Task: estimate the r2SCAN+rVV10 result for the band of the Si-O stretch of OH bonded to Si (mixed with the bend of OH bonded to Si; motion of the slab's own bonds; the higher in wavenumber of 2 such; one mode per cell) at the reacting site before the step O-H* + SiMe3(OEt) → O-SiMe2(OEt)* + CH4 on SiO$_{2}$ (amorphous, surface OH: 4.1 nm⁻²) (A$_{cell}$ = 1.5 nm²) (remark: such values missed their lab check in r2SCAN+rVV10; one small patch, and a learned potential made the glass).
Answer: ω$_{harm}$ 1063 cm-1